Simulation summary

| compound | symmetry | functional | result |
|---|---|---|---|
| FeTi3Sb2(PO4)6 | R3 | r²SCAN+U | energy separation to the next valence band of the same spin 0.03 eV; absolute energy difference between the majority- and minority-spin VBMs 0.45 eV |
| NaLi3Np2Se6 | C2/m | r2SCAN meta-GGA | energy separation to the next valence band of the same spin 0.00 eV |
| Ca2CoPoO6 | P2_1/c | r²SCAN+U | energy separation to the next valence band of the same spin 0.00 eV |
| LiMnGe2O6 | C2/c | r²SCAN+U | energy separation to the next valence band of the same spin 0.75 eV |
| RbMn(SeO4)2 | P-1 | r2SCAN meta-GGA | energy separation to the next valence band of the same spin 1.05 eV |
| SrLaMnTiO6 | P1 | r²SCAN+U | energy separation to the next valence band of the same spin 0.32 eV |
| PtAuTeO6 | C2/c | r2SCAN meta-GGA | energy separation to the next valence band of the same spin 0.00 eV |
| Fr4MnSb2Cl12 | R-3m | r²SCAN+U+rVV10 | energy separation to the next valence band of the same spin 0.22 eV |
| Ca2FeGaO5 | Pnma | r²SCAN+U | energy separation to the next valence band of the same spin 0.00 eV |
| Na2AgNiBr6 | P1 | r²SCAN+U+rVV10 | energy separation to the next valence band of the same spin 0.01 eV |
| Sr3CoNbO7 | Aea2 | r²SCAN+U | energy separation to the next valence band of the same spin 0.68 eV |
| Cu3Ti(PO4)4 | Pm | r2SCAN meta-GGA | energy separation to the next valence band of the same spin 0.11 eV |
| KCe2Cl4F3 | Cmmm | r²SCAN+U | energy separation to the next valence band of the same spin 0.00 eV; absolute energy difference between the majority- and minority-spin VBMs 1.78 eV |
| Co8O2(TeO6)(AsO4)2 | P2_1/c | r²SCAN+U | energy separation to the next valence band of the same spin 0.03 eV |
| Fr2TlPdF6 | Fm-3m | r2SCAN meta-GGA | energy separation to the next valence band of the same spin 1.56 eV |
| Fr3VOF5 | I4mm | r²SCAN+U | energy separation to the next valence band of the same spin 2.25 eV; absolute energy difference between the majority- and minority-spin VBMs 2.36 eV |